| Formula | Symmetry | Theory | Remark | ΔE_f [eV atom⁻¹] |
|---|---|---|---|---|
| D019 WIr3 | P63/mmc | PET-OMat-S (machine-learned potential) | - | -0.4 |
| MgPSe | Pmn2_1 | DFT-PBEsol | - | -0.4 |
| PtSSe3Ti | P3m1 | DFT (LDA) | - | -0.8 |
| CoPPd | P4/nmm | mBEEF | doubtful: it includes the strain energy of another functional's geometry | -0.6 |
| Au2K2MgSe4Zn | C222 | MS1 | - | -0.9 |
| PtRu | Pmma | DFT (LDA) | doubtful: it includes the strain energy of another functional's geometry | 0.1 |
| As4GaIn3 | P-4m2 | DFT-HSE06 | - | -0.4 |
| O5Ru2 | C2/m | DFT-PBEsol | - | -0.9 |